{"compound": "Cd-doped 4H-SiC (P6₃mc, 1.3×10²¹ cm⁻³, 2.78% of C sites substituted)", "system": "ordered array of neutral impurities on hexagonal (h) sites, 4 nearest-neighbor Si, pure host's r2SCAN lattice, local symmetry 3m, spin-orbit coupling neglected", "method": "TASK on r2SCAN geometries", "remark": "not checked against measurements; another form is close in energy, and other methods may prefer it", "computed mean energy of the second-lowest impurity band in the gap relative to the VBM [eV]": 2.15, "computed E_min − E_VBM of the second-lowest impurity band in the gap [eV]": 1.80, "computed top of the second-lowest impurity band in the gap above the valence band edge [eV]": 2.86, "occupancy of the second-lowest band of impurity states in the forbidden gap [%]": 81, "Cd character of the second-lowest impurity band in the band gap [%]": 31, "fraction on the neighbours of Cd of the second-lowest impurity band in the gap [%]": 29}